formula & space group & functional & result \\
\hline
CrVO4-type VInO4 & - & DD-r2SCANH with spin-orbit coupling & minimum direct energy gap less the fundamental gap with the dielectric-dependent hybrid DD-r²SCANH 0.00 eV \\
Mo4AlS8 & F-43m, cubic & r2SCAN meta-GGA & calculated density 4.73 g/cc; energy above the lowest-energy combination of other phases -26 meV/atom; cohesive energy 4.83 eV/atom \\